Simulation summary

r²SCAN+rVV10 run on rhombohedral Bi4Se3(0001)/tetragonal Hf3Te2(001) junction finished: W_sep = 0.361 J/m^2, shortest distance across the interface = 3.74 Å, work function difference (film minus the substrate) = 0.424 eV
r²SCAN+rVV10 run on orthorhombic AuSn4(010)/orthorhombic BaAg2(011) junction finished: W_sep = 1.21 J/m^2, shortest distance across the interface = 2.77 Å, work function difference (film minus the substrate) = 1.92 eV
r²SCAN+rVV10 run on orthorhombic CuTe(001)/orthorhombic NiSi(111) junction finished: W_sep = 1.20 J/m^2, shortest distance across the interface = 2.47 Å, work function difference (film minus the substrate) = 0.171 eV
r²SCAN+rVV10 run on orthorhombic Cu3Sn(001)/orthorhombic TiSi(001) junction finished: W_sep = 2.29 J/m^2, shortest distance across the interface = 2.20 Å, work function difference (film minus the substrate) = 0.558 eV
r²SCAN+rVV10 run on cubic BaF2(111)/cubic MgSe(100) junction finished: W_sep = 0.785 J/m^2, shortest distance across the interface = 1.94 Å, interface dipole potential step ΔV = -1.47 eV
r²SCAN+rVV10 run on fcc Pt(111)/monoclinic Ir4Si5(100) junction finished: W_sep = 3.63 J/m^2, shortest distance across the interface = 2.28 Å, work function difference (film minus the substrate) = 1.06 eV
r²SCAN+rVV10 run on hexagonal PbI2(0001) [4H polytype]/cubic GaAs(111)A junction, lattice match 3 finished: W_sep = 0.228 J/m^2, shortest distance across the interface = 3.45 Å, interface dipole potential step ΔV = -0.168 eV
r²SCAN+rVV10 run on body-centered tetragonal In(101)/orthorhombic Si2N2O(010) junction (remark: this method failed a lab check: work of separation) finished: W_sep = 1.19 J/m^2